Simulation summary

Task: estimate the DD-PBE0 on HSE06 geometries result for the Sc–vacancy complex (Sc_{Al}–v_{Al}) in AlN (aluminum nitride) (charge 0, spin 3/2, about Cs symmetry, nucleus: Al with 4 N at 1.88 to 1.89 Å, 1.89 Å from the atom with the most spin, mean of 2 alike).
Answer: e²qQ/h of ²⁷Al 3.22 MHz and local spin population from Voronoi analysis 0.004 electrons